Calculated properties

At the HSE06@PBE level, a sheet of Sn4SeS7 (remark: doubtful) shows an ionisation energy of 7.04 eV.
According to PW91, a 2D form of tin monoselenide (SnSe) (+1.5% in-plane biaxial strain) has an ionisation energy of 4.61 eV.
According to DFT (r2SCAN), a 2D form of antimony(III) telluride (Sb2Te3) (+0.5% in-plane biaxial strain) has an ionisation energy of 5.03 eV.
According to DFT-PBE, a 2D form of NiIBr (remark: doubtful) has an ionisation energy of 5.01 eV.
According to RPBE, a 2D form of zinc oxide (ZnO) has an ionisation energy of 3.79 eV.
At the hybrid DFT (HSE06) level, a sheet of GeSe (+3% uniaxial strain along a shortest lattice vector) shows an ionisation energy of 4.59 eV.
At the hybrid DFT (HSE06) level, a 2D form of ordered ReSe1.5S0.5 (remark: doubtful) shows an ionisation energy of 5.83 eV.
At the PBE+D3(BJ) level, a 2D form of antimony sulfide (Sb2S3) shows an ionisation energy of 5.81 eV.
According to HSE06@PBE, a sheet of Bi2Se3 has an ionisation energy of 6.34 eV.
According to DFT-PBE, a 2D form of ordered SnS0.5Se0.5 has an ionisation energy of 4.43 eV.
According to LAK, a 2D form of SnBa3O4 (uniaxially strained by +1% along a shortest lattice vector) (remark: doubtful) has an ionisation energy of 3.71 eV.
At the TPSS level, a 2D form of ordered AsSeBr0.25Cl0.25I0.5 (uniaxially strained by +1.5% along a shortest lattice vector) shows an ionisation energy of 5.40 eV.